DFT results

HSE06 gives V_O–S complex near the a-Al₂O₃/a-InGaZnO₄ interface (1.2 Å deep in a-Al₂O₃, measured from interface 1) (remark: one site in one model) a net spin moment (charge state +1) of 1 μB, a length of the S atom's shortest bond, to Ga (charge state +1) of 2.239 Å, an intrinsic atomic orbital (IAO) charge of the S atom (charge state +1) of 0.02 e and a largest Hirshfeld spin of one atom, on S (charge state +1) of 0.73 μB.

ωB97M-V//PBE0-D3(BJ) predicts that the gas-phase reaction GeF3 → GeF2 + F has a bond dissociation enthalpy at 298 K of 272.7 kJ/mol, a Gibbs energy of reaction at 298 K and 1 bar of 234 kJ/mol, a Gibbs energy of reaction at 500 K and 1 bar of 208 kJ/mol and a Gibbs energy of reaction at 700 K and 1 bar of 181 kJ/mol.

HSE06 ΔSCF on r2SCAN+rVV10 geometries gives a C atom (bonded to 2 C and N) of intact adsorbed aniline on hydroxylated m-HfO₂(1̄11) with terminal and bridging OH coverages of 2.3 and 2.3 nm⁻² (adsorbed at an areal density of 0.76/nm²) (remark: its lab check passed, but had no case like this) a core-level C 1s binding energy (from the vacuum level of the adsorbate-free surface, calibrated to one measured line) of 291.18 eV.

ωB97M-V//r2SCAN+rVV10 with a CCSD(T) cluster correction predicts that the reaction GeH2* → Ge* + H2(g) (elimination from an adsorbed fragment; the group's H leaves with one of its own H atoms) bridging neighbouring atoms of two dimers in one row (Si and Si) on H/Si(001)-(2×1), H-covered everywhere but the reaction site (2.36 nm² simulation cell) (remark: not checked against measurements) has an activation barrier of 1.79 eV and a reverse barrier (from the adsorbed products) of 1.10 eV.

rev-vdW-DF2 gives Ag_6/α-cristobalite SiO₂(101), F coverage 4.9 per nm² (most stable configuration found, no reaction with the surface) (remark: the same calculation in r2SCAN+rVV10 missed its lab check) a binding energy per atom against isolated adatoms (positive if bound) of 1.38 eV, an energy per atom relative to the bulk metal of 1.23 eV, a binding energy per atom against free atoms (positive if bound) of 1.53 eV, an energy to split into adsorbed clusters of 4 and 2 atoms of 2.02 eV and an energy to split into adsorbed clusters of 3 and 3 atoms of 3.17 eV.

LDA gives Sc,F-codoped monoclinic ZrO₂ (P21/c) with Sc on 6.25% of cation sites and F on 3.12% of anion sites (zero pressure, one Zr₃₀Sc₂O₆₂F₂ SQS) (remark: not checked against measurements) a shortest edge of the pseudocubic cell of 5.090 Å, a middle edge of the pseudocubic cell of 5.168 Å and a longest edge of the pseudocubic cell of 5.247 Å.

scalar-relativistic MP2 predicts that an isolated system of one neutral nitrogen atom and one neutral gold atom (collision: head-on, energy: CM frame, electronic state: lowest found) (remark: not checked against measurements) has a distance of closest approach (at 1000 eV) of 0.4751 Å and a distance of closest approach (at 3000 eV) of 0.3187 Å.

B2GP-PLYP-D3(BJ)//ωB97X-D3(BJ) predicts that the gas-phase ion-pair formation e⁻ + HfCl4(NHMe2) → HfCl3(NHMe2)⁺ + Cl⁻ + e⁻ (remark: not checked against measurements) has a thermochemical threshold energy at 0 K of 7.15 eV.